Calculated properties

r2SCAN gives the (10-10) surface of ErSi2 (space group P6/mmm) (ending in Si over Er) an outward displacement of the outermost Si atoms relative to the slab centre of -0.15 angstrom.
r2SCAN predicts that the (100) orthorhombic Mg(OH)F surface (space group Pnma, orthorhombic) (F-terminated, with Mg beneath) has an outward displacement of the outermost F atoms relative to the slab centre of -0.06 angstrom.
r2SCAN predicts that the (001) tetragonal HfGeSe surface (space group P4/nmm, tetragonal) (Se-terminated, with Hf beneath) has an outward displacement of the outermost Se atoms relative to the slab centre of 0.11 angstrom.
r2SCAN gives the (10-11) hexagonal CaAuAs surface (space group P63/mmc, hexagonal) (terminated by half a layer of Ca, with Au beneath) an outward displacement of the outermost Ca atoms relative to the slab centre of -0.55 angstrom.
r2SCAN predicts that the (001) tetragonal Zr3Se surface (space group P42/n, tetragonal) (terminated by Se (out of ZrSe), with Zr (out of ZrSe) and Zr beneath) has an outward displacement of the outermost Se atoms relative to the slab centre of 0.00 angstrom.
r2SCAN predicts that the (001) tetragonal AlTa2O6 surface (space group P42/mnm, tetragonal) (TaO2-terminated, with AlO2 beneath) has an outward displacement of the outermost Ta atoms relative to the slab centre of -0.24 angstrom and an outward displacement of the outermost O atoms relative to the slab centre of 0.28 angstrom.
r2SCAN gives the (011) monoclinic LaP5 surface (space group P21/m, monoclinic) (P-terminated, with P, P and P beneath) an outward displacement of the outermost P atoms relative to the slab centre of -0.02 angstrom.
r2SCAN predicts that the (101) tetragonal YPt5Al2 surface (space group I4/mmm, tetragonal) (terminated by half a layer of Y, with Pt beneath) has an outward displacement of the outermost Y atoms relative to the slab centre of -0.19 angstrom.
r2SCAN predicts that the (0001) hcp Al surface (space group P63/mmc, hexagonal) (Al-terminated, with Al beneath) has an outward displacement of the outermost Al atoms relative to the slab centre of 0.07 angstrom.
r2SCAN predicts that the (001) tetragonal Ti2Mo2Ru surface (space group I4/mmm, tetragonal) (terminated by half a layer of Ru, with Ti beneath) has an outward displacement of the outermost Ru atoms relative to the slab centre of -0.29 angstrom.
r2SCAN gives the (010) monoclinic Rb2U2O7 surface (space group P21/c, monoclinic) (terminated by 2 O, with RbUO beneath) an outward displacement of the outermost O atoms relative to the slab centre of -0.03 angstrom.
r2SCAN gives the (100) orthorhombic SrCuV2O7 surface (space group Pnma, orthorhombic) (O-terminated, with O and V beneath) an outward displacement of the outermost O atoms relative to the slab centre of -0.12 angstrom.
r2SCAN predicts that the (101) surface of SnGe2Si (space group I-42d) (ending in half a plane of Ge over Sn) has an outward displacement of the outermost Ge atoms relative to the slab centre of -0.15 angstrom.
r2SCAN predicts that the (011) surface of SrCu2Ga5 (space group Immm) (ending in half a plane of Sr over Ga) has an outward displacement of the outermost Sr atoms relative to the slab centre of -0.19 angstrom.
r2SCAN predicts that the (111) surface of Sr3PdIrO6 (space group C2/c) (ending in Sr over Sr and 2 O) has an outward displacement of the outermost Sr atoms relative to the slab centre of -0.25 angstrom.
r2SCAN gives the (101) tetragonal Pt2RhSb surface (space group P4/mmm, tetragonal) (terminated by half a layer of PtSb, with PtRh beneath) an outward displacement of the outermost Pt atoms relative to the slab centre of -0.24 angstrom and an outward displacement of the outermost Sb atoms relative to the slab centre of -0.24 angstrom.
r2SCAN+rVV10 gives the (110) surface of rock-salt CsH (space group Fm-3m) (ending in CsH over CsH) an outward displacement of the outermost Cs atoms relative to the slab centre of -0.04 angstrom and an outward displacement of the outermost H atoms relative to the slab centre of -0.15 angstrom.
r2SCAN+rVV10 gives the (201) orthorhombic ordered LaSe0.75S0.25 surface (space group Cmmm, orthorhombic) (La-terminated, with La2Se3S beneath) an outward displacement of the outermost La atoms relative to the slab centre of -0.24 angstrom.
r2SCAN+rVV10 gives the (010) surface of orthorhombic SiSe2 (space group Ibam) (ending in Se over Si) an outward displacement of the outermost Se atoms relative to the slab centre of 0.07 angstrom.
r2SCAN predicts that the (110) orthorhombic Bi2GeO5 surface (space group Cmc21, orthorhombic) (O-terminated, with Bi and Ge beneath) has an outward displacement of the outermost O atoms relative to the slab centre of -0.32 angstrom.
r2SCAN gives the (100) orthorhombic TlNiO3 surface (space group Pnma, orthorhombic) (terminated by 2 O, with TlO beneath) an outward displacement of the outermost O atoms relative to the slab centre of -0.19 angstrom.
r2SCAN predicts that the (102) surface of ErBi2O4Br (space group P4/mmm) (ending in O over O and Bi) has an outward displacement of the outermost O atoms relative to the slab centre of -0.27 angstrom.
r2SCAN gives the (001) surface of SmCoSi2 (space group Cmcm) (ending in SmCoSi2 over SmCoSi2) an outward displacement of the outermost Sm atoms relative to the slab centre of -0.06 angstrom, an outward displacement of the outermost Co atoms relative to the slab centre of 0.01 angstrom and an outward displacement of the outermost Si atoms relative to the slab centre of -0.03 angstrom.
r2SCAN gives the (010) surface of marcasite-type RuAs2 (space group Pnnm) (ending in As over Ru) an outward displacement of the outermost As atoms relative to the slab centre of 0.04 angstrom.